TaAl3 (I4/mmm), D022 structure, in shear on (010) along [100], other stresses relaxed by r2SCAN -> true shear stress τ at γ = 1.4% 2.07 GPa, true shear stress τ at γ = 3.5% 5.15 GPa, true shear stress τ at γ = 7% 10.1 GPa, true shear stress τ at γ = 10.5% 14.6 GPa, true shear stress τ at γ = 14% 18.5 GPa, true shear stress τ at γ = 17.5% 21.7 GPa
hydroxylated α-Al2O3(0001), with 15.3 bridging OH per nm², Cl atom (in Cl5Si2; bonded to Si; accepting an H bond from O; Cl-Si 2.19 Å; one of 3 alike) of the adsorbed product of the step O-H* + Si2Cl6 → O-Si(SiCl3)Cl2* + HCl (SiCl3 = trichlorosilyl), coverage 0.73 per nm² by r2SCAN ΔSCF on r2SCAN+rVV10 geometries (remark: its lab check passed, but had no case like this; the product may have lower forms) -> BE(Cl 2p3/2) relative to E_vac of the surface prior to adsorption (single-line experimental calibration) 202.45 eV
CH3C(CH2)OH adsorbed on Mo(110) by rev-vdW-DF2 -> ZPE change on adsorption -0.05 eV, net atoms-in-molecules (AIM) charge of the adsorbate -0.75 e, ΔΦ_ads at an area of 1.12 nm² per adsorbate -0.59 eV, highest unscaled harmonic adsorbate frequency ω_max 3521 cm-1
tetragonal TiPbO3, Sn dopant on a Pb site by r2SCAN -> nearest-neighbour distance d_NN of Sn (neighbour: O), charge +2 2.19 angstrom, off-center displacement of Sn (charge state +2) 0.26 angstrom
Mg in place of one Al atom 4.4 Å below the Al/Ir-terminated IrAl(110) surface by BEEF-vdW on rescaled rev-vdW-DF2 geometries (remark: the same calculation in rev-vdW-DF2 missed its lab check on pure metals) -> ΔE_sub (Mg from Mg(s), Al to Al(s)) 0.77 eV
LiAu3Sn4 (P63mc), r2SCAN structure by r2SCAN + SOC -> specific Sharvin conductance, (0001) plane 0.220 ×10¹⁵ S/m², specific Sharvin conductance, (10-10) plane 0.404 ×10¹⁵ S/m², specific Sharvin conductance, (11-20) plane 0.410 ×10¹⁵ S/m², specific Sharvin conductance, (10-11) plane 0.403 ×10¹⁵ S/m²
gas-phase ligand exchange Ru(EtCp)2 + Al(CH3)3 → Ru(EtCp)(CH3) + Al(EtCp)(CH3)2 by PW6B95-D3(BJ)//ωB97X-D3(BJ) (remark: not checked against measurements) -> relative enthalpy ΔH of the singlet TS in step 1 of 2 at 298 K (separated reactants as zero) 127.9 kJ mol⁻¹
perovskite BaTiO3 with 3 Zr for Ti in 8 formula units, one quasi-random cell, stress-free, space group Cm, pseudocubic axes a ≤ b ≤ c by r2SCAN+rVV10 (remark: not checked against measurements; includes local shifts around the defects) -> average a-axis polar displacement of titanium atoms 0.054 angstrom, average polar shift of Ti in the b direction 0.130 angstrom, average polar displacement of Ti along c 0.130 angstrom
isolated Pb⁰–Bi⁰ atom pair, state: lowest found, energy reference: free atoms by scalar-relativistic PBE0 (remark: not checked against measurements) -> energy relative to the separated atoms at R = 1 Å 454.5 eV, energy relative to the separated atoms at R = 1.1 Å 290.5 eV
gaseous WCl5(SMe)⁺, doublet, rearranged, cation of: pentachloro(methanethiolato)tungsten by ωB97X-D3(BJ) -> zero-point vibrational energy 1.293 eV
2H-phase MoSe2 (P63/mmc) with 4.17% Nb-for-Mo substitution (dopant concentration 6.7×10²⁰ cm⁻³), bulk layered host at its undoped r2SCAN+rVV10 lattice constants, regularly spaced neutral dopants, without spin-orbit effects by TASK on r2SCAN+rVV10 geometries (remark: not checked against measurements) -> free-hole-to-acceptor ratio p/N_A 1
Ru adsorbed on free-standing single-layer 2H-MoTe2 by HSE06 (remark: the same atoms are lower as another defect; such values missed their lab check) -> donor level (0/+1) above E_v 0.55 eV, donor level (0/+1) below E_c 1.02 eV, position of the +1/0 defect transition level relative to E_vac -4.67 eV, acceptor level (-1/0) above E_v 1.40 eV, acceptor level (-1/0) below E_c 0.17 eV, position of the 0/-1 defect transition level relative to E_vac -3.82 eV
Rh grown pseudomorphically on Pd(111) by rev-vdW-DF2 (remark: the same calculation in r2SCAN+rVV10 missed its lab check on wetting) -> energy change per atom on transferring metal from its unstrained bulk to monolayer 1 (negative when it wets) 0.48 eV, energy cost per atom of growing monolayer 2 from strain-free bulk metal 0.01 eV, energy cost per atom of growing monolayer 3 from strain-free bulk metal -0.03 eV, Δγ = (E_ML/sub − E_sub − N E_bulk)/A 1.15 J/m², average energy per atom to desorb the whole first monolayer as free atoms 5.64 eV, E_buried − E_overlayer per film atom, for the first monolayer under the top substrate layer -0.30 eV
InP by HSE06 -> separation between the phosphorus atom and each of its 4 nearest indium atoms 2.56 angstrom, radial force constant k_r between P and each of its 4 nearest In neighbours 5.8 eV/Å²
transformation of H2O plus SiH2(OH)(SiH2F) into SiH3F plus SiH2(OH)2 under aqueous conditions, 1 M undissociated species in pure water, implicit solvent only by LC-ωPBE-D3(BJ)/SMD//B3LYP-D4 (remark: checked against only a few measurements) -> ΔG of reaction (25 °C) -113.4 kJ mol⁻¹
isolated He⁰–Sn⁰ atom pair, lowest-lying state found, central collision (b = 0), energy in the centre-of-mass frame by scalar-relativistic PBE0 (remark: not checked against measurements) -> r_min(E = 1 eV) 1.766 angstrom, r_min(E = 3 eV) 1.482 angstrom, r_min(E = 10 eV) 1.189 angstrom, r_min(E = 30 eV) 0.938 angstrom, r_min(E = 100 eV) 0.670 angstrom, r_min(E = 300 eV) 0.4559 angstrom